Simulation summary

- polar orthorhombic (Pca21) Hf₀.₅Zr₀.₅O₂ with Ga on 6.25% of the cation sites and compensating vacancies on 1.56% of the O sites, (111) film at -1% biaxial strain, one quasi-random Hf15Zr15Ga2O63 cell, uniform polarization reversal through the tetragonal structure: LDA (remark: the same calculation in r2SCAN+rVV10 missed its lab check; the tetragonal structure is distorted; real films switch at far lower fields) forward intrinsic coercive field (maximum-slope estimate from the switching path) 12.2 MV/cm, Ec,int from the path's maximum slope, backward direction 6.4 MV/cm